Crystal	System	Theory	Remark	Result
amorphous 1:1:4 indium-gallium-zinc oxide	O atom (bonded to 1 In, 1 Ga and 2 Zn; 3.32 Å from the defect) at interstitial H (charge -1; as a hydroxyl; nearest metals Ga at 2.5 Å, Zn at 2.7 Å, In at 2.8 Å, Ga at 3.4 Å and Zn at 3.6 Å)	DFT (r2SCAN)	such values missed their lab check; a learned potential made the glass; metals trap two of the electrons, and in HSE06 such forms are almost never as stable as charge +1; includes a lasting rearrangement of the glass	¹⁷O QCC (C_Q) -2.18 MHz; quadrupolar asymmetry parameter η_Q 0.44
a-InGaZnO4 obtained at a quenching rate of 3 K ps⁻¹	O atom (bonded to 2 In, 1 Ga and 1 Zn; 2.80 Å from the defect) at interstitial H (charge -1; as H on metal; nearest metals Zn at 1.6 Å, Ga at 2.0 Å, Zn at 2.2 Å, Zn at 2.8 Å and Ga at 2.9 Å)	HSE06 on r2SCAN geometries	such values missed their lab check; a learned potential made the glass; usually not the lowest form at this charge	¹⁷O QCC (C_Q) -2.44 MHz
amorphous In-Ga oxide (In:Ga = 1:5)	O atom (bonded to 3 Ga; 3.28 Å from the defect) at an O vacancy holding two H (charge 0; as two H on metals; the missing O was bonded to 3 Ga; nearest metals Ga at 2.0 Å, Ga at 2.0 Å, Ga at 2.5 Å, Ga at 3.2 Å and Ga at 3.6 Å)	LAK on r2SCAN geometries	such values missed their lab check; a learned potential made the glass	¹⁷O QCC (C_Q) 4.14 MHz
amorphous In-Zn oxide (In:Zn = 5:1)	O atom (bonded to 2 In and 2 Zn; 3.80 Å from the defect) at an O vacancy holding one H (charge +1; as H on metal; the missing O was bonded to 3 In and 1 Zn; nearest metals In at 2.0 Å, Zn at 2.5 Å, In at 2.6 Å, In at 2.8 Å and In at 3.0 Å)	DFT (r2SCAN)	such values missed their lab check; a learned potential made the glass	¹⁷O QCC (C_Q) -3.04 MHz; quadrupolar asymmetry parameter η_Q 0.71
amorphous 3:1:2 indium-gallium-zinc oxide	O atom (bonded to 2 In and 1 Zn; 3.82 Å from the defect) at interstitial H (charge -1; as a hydroxyl; nearest metals Zn at 2.3 Å, Zn at 2.5 Å, In at 2.8 Å, In at 2.8 Å and Zn at 2.9 Å)	DFT (r2SCAN)	such values missed their lab check; a learned potential made the glass; it may ionize in a larger cell; metals trap two of the electrons, and in HSE06 such forms are almost never as stable as charge +1	¹⁷O QCC (C_Q) 5.17 MHz; quadrupolar asymmetry parameter η_Q 0.42
amorphous 1:3:6 indium-gallium-zinc oxide	O atom (bonded to 3 Zn; 1.65 Å from the defect) at interstitial H (charge +1; as a hydroxyl; nearest metals Zn at 2.4 Å, Ga at 2.5 Å, Zn at 2.6 Å, Zn at 2.8 Å and Zn at 2.9 Å)	HSE06 on r2SCAN geometries	such values missed their lab check; a learned potential made the glass	¹⁷O QCC (C_Q) 2.73 MHz
amorphous 4:1:1 indium-gallium-zinc oxide	O atom (bonded to 2 In and 1 Ga; 2.77 Å from the defect) at an O vacancy holding two H (charge 0; as two H on metals; the missing O was bonded to 4 In; nearest metals In at 2.2 Å, In at 2.2 Å, In at 2.2 Å, In at 2.3 Å and In at 3.7 Å)	DFT (r2SCAN)	such values missed their lab check; a learned potential made the glass; includes a lasting rearrangement of the glass	¹⁷O QCC (C_Q) 6.19 MHz; quadrupolar asymmetry parameter η_Q 0.34
amorphous 5:1:3 indium-gallium-zinc oxide	O atom (bonded to 2 In, 1 Ga and 1 Zn; 3.22 Å from the defect) at an O vacancy (charge +2; the missing O was bonded to 2 In, 1 Ga and 1 Zn; nearest metals In at 2.3 Å, In at 2.3 Å, Zn at 2.5 Å, Ga at 2.9 Å and In at 3.3 Å)	HSE06 on r2SCAN geometries	such values missed their lab check; a learned potential made the glass; the structure isn't a minimum in HSE06; includes a lasting rearrangement of the glass	¹⁷O QCC (C_Q) 2.82 MHz
amorphous 2:1:1 indium-gallium-zinc oxide	O atom (bonded to 1 In and 2 Ga; 4.00 Å from the defect) at an O vacancy holding two H (charge 0; as two H on metals; the missing O was bonded to 3 In and 1 Zn; nearest metals In at 2.0 Å, In at 2.2 Å, In at 2.3 Å, Zn at 3.1 Å and Ga at 3.6 Å)	LAK on r2SCAN geometries	such values missed their lab check; a learned potential made the glass	¹⁷O QCC (C_Q) 5.34 MHz
amorphous In-Ga-Zn oxide (In:Ga:Zn = 10:1:1)	O atom (bonded to 4 In; 3.57 Å from the defect) at an O vacancy holding one H (charge +1; as H on metal; the missing O was bonded to 3 In; nearest metals In at 2.1 Å, In at 2.3 Å, In at 2.4 Å, In at 2.9 Å and Zn at 3.2 Å)	DFT (r2SCAN)	such values missed their lab check; a learned potential made the glass	¹⁷O QCC (C_Q) 1.46 MHz; quadrupolar asymmetry parameter η_Q 0.19
amorphous 3:1:1 indium-gallium-zinc oxide	O atom (bonded to 4 In; 3.72 Å from the defect) at interstitial H (charge -1; as a hydroxyl; nearest metals In at 2.7 Å, In at 2.7 Å, In at 3.0 Å, In at 3.3 Å and In at 3.5 Å)	LAK on r2SCAN geometries	such values missed their lab check; a learned potential made the glass; it may ionize in a larger cell; metals trap two of the electrons, and in HSE06 such forms are almost never as stable as charge +1	¹⁷O QCC (C_Q) 2.73 MHz
amorphous ternary oxide containing indium and gallium in a mole ratio of 3 to 1	O atom (bonded to 3 In at 2.05 to 2.08 Å), defect-free, quenched sample 3	r2SCAN with semicore states	such values missed their lab check; a learned potential made the glass	¹⁷O QCC (C_Q) 5.15 MHz